Calculated properties

Task: estimate the HSE06 on r²SCAN geometries result for a Zn atom (bonded to 4 O; 3.02 Å from the defect) at interstitial H (charge -1; as a hydroxyl; nearest metals Ga at 2.3 Å, Zn at 2.5 Å, Ga at 2.5 Å, Ga at 2.8 Å and Zn at 3.0 Å) in amorphous In-Ga-Zn oxide (In:Ga:Zn = 1:1:2) (remark: such values missed their lab check; a learned potential made the glass; metals trap two of the electrons, and in HSE06 such forms are almost never as stable as charge +1; includes a lasting rearrangement of the glass; the sign means little, as η is near 1).
Answer: C_Q (e²qQ/h) of ⁶⁷Zn -24.1 MHz

Q: What does HSE06 on r²SCAN geometries give for a Zn atom (bonded to 4 O; 3.76 Å from the defect) at an O vacancy holding one H (charge +1; as H on metal; the missing O was bonded to 4 Zn; nearest metals Zn at 1.8 Å, Zn at 1.9 Å, Zn at 2.6 Å, Zn at 2.7 Å and Zn at 3.1 Å) in amorphous gallium zinc oxide with an atomic Ga:Zn ratio of 1:5 (remark: such values missed their lab check; a learned potential made the glass)?
A: The C_Q (e²qQ/h) of ⁶⁷Zn is -19.0 MHz.